Simulation summary

* Nb2CAs MAX phase (P63/mmc, #194): r²SCAN, from the optical spectrum ω_p,intra 5.10 eV
* Au1 Ca1 (Cmcm, #63): r²SCAN, from the optical spectrum ω_p,intra 4.87 eV
* Lu4 S5 (I4/m, #87), wavelength: 633, thickness: 200: PBEsol, from the optical spectrum ω_p,intra 4.48 eV
* Ca2 In1 S3 (I4/mmm, #139): r²SCAN+rVV10, from the optical spectrum ω_p,intra 3.45 eV
* MgCu2-type BaRh2, wavelength: 633, thickness: 10: PBEsol, from the optical spectrum ω_p,intra 3.77 eV
* Ag1 Li2 Sn2 (I41/amd, #141): r²SCAN, from the optical spectrum ω_p,intra 5.58 eV
* Ir1 Lu1 Si1 (Pnma, #62): r²SCAN+rVV10, from the optical spectrum ω_p,intra 2.48 eV
* Au2 K1 Li3 (P4/nmm, #129): r²SCAN, from the optical spectrum ω_p,intra 5.28 eV
* Ba1 Cu2 Si1 (P63/mmc, #194): r²SCAN+rVV10, from the optical spectrum ω_p,intra 4.35 eV
* In1 Pd2 Y1 (P63/mmc, #194): r²SCAN, from the optical spectrum ω_p,intra 5.26 eV
* Al3 Ga2 Pd1 (I4cm, #108): r²SCAN, from the optical spectrum ω_p,intra 4.13 eV
* Ir1 Pt1 Zr1 (Pnma, #62), wavelength: 450, thickness: 10: PBEsol, from the optical spectrum ω_p,intra 3.40 eV
* Be1 Pd1 Si1 (F-43m, #216), wavelength: 532, thickness: 10: PBEsol, from the optical spectrum ω_p,intra 8.70 eV
* Au1 Ga3 Mg2 (R-3m, #166): r²SCAN, from the optical spectrum ω_p,intra 8.34 eV
* Ir1 Mo6 Si1 (Pm-3, #200), wavelength: 633, thickness: 10: r²SCAN, from the optical spectrum ω_p,intra 3.80 eV
* Br2 Lu2 P1 (P-3m1, #164): r²SCAN+rVV10, from the optical spectrum ω_p,intra 3.60 eV
* Al1 Ga1 Li1 (Cmmm, #65): r²SCAN, from the optical spectrum ω_p,intra 7.61 eV
* Ca1 Pd1 Sn2 (Cmcm, #63): r²SCAN, from the optical spectrum ω_p,intra 4.77 eV
* Rh1 Te1 (Pm-3m, #221), wavelength: 633, thickness: 10: PBEsol, from the optical spectrum ω_p,intra 7.10 eV
* In6 Pt2 Te1 (I4/mmm, #139), wavelength: 800, thickness: 10: PBE, from the optical spectrum ω_p,intra 4.88 eV
* N1 Sr2 Tl1 (Cmcm, #63): r²SCAN, from the optical spectrum ω_p,intra 2.74 eV
* As1 Pd1 S1 (Pca21, #29), wavelength: 633, thickness: 10: PBEsol, from the optical spectrum ω_p,intra 3.64 eV
* B1 H4 K2 (P3m1, #156): r²SCAN+rVV10, from the optical spectrum ω_p,intra 2.33 eV
* Ca1 Cd1 Pb2 (P4/mmm, #123): r²SCAN, from the optical spectrum ω_p,intra 6.89 eV
* Sc3ZnC4 (Immm), wavelength: 633, thickness: 10: PBE, from the optical spectrum ω_p,intra 2.84 eV
* In1 Li1 Sn4 (P4/mmm, #123): r²SCAN, from the optical spectrum ω_p,intra 6.28 eV
* Ca3Pt2AuAs3 (P-6m2), wavelength: 633, thickness: 10: r²SCAN+rVV10, from the optical spectrum ω_p,intra 4.29 eV
* SrPtP (P63/mmc): r²SCAN+rVV10, from the optical spectrum ω_p,intra 5.08 eV
* O6 Sr2 Ta1 Tc1 (Fm-3m, #225), wavelength: 633, thickness: 10: PBEsol, from the optical spectrum ω_p,intra 3.13 eV
* Ga1 Mo1 Ru1 V1 (F-43m, #216), wavelength: 633, thickness: 10: PBEsol, from the optical spectrum ω_p,intra 4.31 eV
* Mg2 Pb1 (Pnma, #62): r²SCAN, from the optical spectrum ω_p,intra 3.56 eV
* Au1 Cs1 K1 (Cmcm, #63): r²SCAN, from the optical spectrum ω_p,intra 2.38 eV